We ran DFT (r2SCAN) on a (0 0 1) slab of AsSe2 in C2 (remark: on (001), next to Se) and found that its r2SCAN H2(g) dissociative chemisorption barrier is 1.284 eV, its r2SCAN transition-state energy for H2 dissociation is 1.28 eV and its final-state energy for H2 dissociation onto adjacent sites (r2SCAN) is 0.77 eV.

We ran DFT (r2SCAN) on a (1 0 0) slab of Ag2HgSiSe2S2 in C2 (remark: on (100), next to Ag and S) and found that its r2SCAN H2(g) dissociative chemisorption barrier is 1.469 eV, its final-state energy for H2 dissociation onto adjacent sites (r2SCAN) is 1.34 eV and its r2SCAN transition-state energy for H2 dissociation is 1.47 eV.

We ran DFT (r2SCAN) on a (1 0 0) slab of anti-Th3P4-type La4Bi3 (remark: on the Bi side of (100), with the saddle 0.14 eV below the gas) and found that its r2SCAN H2(g) dissociative chemisorption barrier is 0 eV.

We ran DFT (r2SCAN) on a (1 3 0) slab of Sc6GeS4 in Cmcm (remark: on (130), with the saddle 0.15 eV below the gas) and found that its r2SCAN H2(g) dissociative chemisorption barrier is 0 eV.

We ran DFT (r2SCAN) on a (1 1 0) slab of Ga2GeSe in I-42d (remark: on (110), nearest to Ga and Ge) and found that its r2SCAN H2(g) dissociative chemisorption barrier is 0.554 eV and its r2SCAN transition-state energy for H2 dissociation is 0.55 eV.

We ran DFT (r2SCAN) on a (0 1 0) slab of Tb2MgNi2Cd2 in Cmmm (remark: on the Cd side of (010), nearest to Cd) and found that its r2SCAN H2(g) dissociative chemisorption barrier is 0.433 eV.

We ran the study of a molecule's splitting in DFT (r2SCAN, on a path from the gas that only a learned potential relaxed) on a (1 3 1) slab of CeCu2Si in Cmcm (remark: on (131)) and found that its r2SCAN H2(g) dissociative chemisorption barrier is 0 eV.

We ran DFT (r2SCAN) on the (111) surface of Mg6Cu16Si7 in Fm-3m (remark: on the MgCu side of (111), next to Cu) and found that its r2SCAN H2(g) dissociative chemisorption barrier is 0.418 eV, its final-state energy for H2 dissociation onto adjacent sites (r2SCAN) is -0.61 eV and its r2SCAN transition-state energy for H2 dissociation is 0.42 eV.

We ran DFT (r2SCAN) on a (11-20) slab of ordered Hg0.5Cd0.5Te in R3m (remark: on (11−20), next to Hg and Te) and found that its r2SCAN H2(g) dissociative chemisorption barrier is 1.262 eV, its final-state energy for H2 dissociation onto adjacent sites (r2SCAN) is 1.01 eV and its r2SCAN transition-state energy for H2 dissociation is 1.26 eV.

We ran DFT (r2SCAN) on a (0001) slab of Co2AlSi2 in P-3m1 (remark: on (0001), next to Co and Si) and found that its r2SCAN H2(g) dissociative chemisorption barrier is 0.85 eV, its final-state energy for H2 dissociation onto adjacent sites (r2SCAN) is -0.46 eV and its r2SCAN transition-state energy for H2 dissociation is 0.85 eV.

We ran DFT (r2SCAN) on a (3 1 1) slab of Zr5O2N in C2/c (remark: on (311), with the saddle 0.43 eV below the gas) and found that its r2SCAN H2(g) dissociative chemisorption barrier is 0 eV.

We ran DFT (r2SCAN) on the (0001) surface of BaPb3Bi in R3m (remark: on the second side of (0001), next to Ba and Pb) and found that its r2SCAN H2(g) dissociative chemisorption barrier is 1.313 eV and its final-state energy for H2 dissociation onto adjacent sites (r2SCAN) is -0.25 eV.

When a (0001) slab of CaAu6Bi2 in P3m1 is calculated with DFT (r2SCAN) (remark: on the Bi side of (0001), next to Au), the r2SCAN H2(g) dissociative chemisorption barrier is 0.763 eV, the final-state energy for H2 dissociation onto adjacent sites (r2SCAN) is 0.57 eV and the r2SCAN transition-state energy for H2 dissociation is 0.76 eV.

We ran DFT (r2SCAN) on a (01-12) slab of Y2Rh3Ge in R-3m (remark: on (01−12), with the saddle 0.17 eV below the gas) and found that its r2SCAN H2(g) dissociative chemisorption barrier is 0 eV.

We ran DFT (r2SCAN) on a (1 0 2) slab of CuZn2GaTe4 in I-42m (remark: on (102), next to Ga and Te) and found that its r2SCAN H2(g) dissociative chemisorption barrier is 1.079 eV, its final-state energy for H2 dissociation onto adjacent sites (r2SCAN) is 0.31 eV and its r2SCAN transition-state energy for H2 dissociation is 1.08 eV.

We ran DFT (r2SCAN) on a (1 1 0) slab of zinc blende gallium(III) arsenide (remark: on (110), next to As and Ga) and found that its r2SCAN H2(g) dissociative chemisorption barrier is 0.905 eV, its final-state energy for H2 dissociation onto adjacent sites (r2SCAN) is -0.10 eV and its r2SCAN transition-state energy for H2 dissociation is 0.90 eV.